Calculated properties

| Formula | Space group | Method | Formation energy referenced to the Cm phases of Pb2SeTe and Pb2STe [meV atom⁻¹] |
|---|---|---|---|
| Pb6Se2STe3 | Cm | DFT (PBEsol) | -1.227 |